Simulation summary

Within optB88-vdW//rev-vdW-DF2, cyclic CH2CH2CH2CH2CH2CH adsorbed on the Mo(111) surface (remark: the same calculation in rev-vdW-DF2 missed its lab check) is found to have a formation energy w.r.t. CH4(g) + H2(g) of 3.48 eV.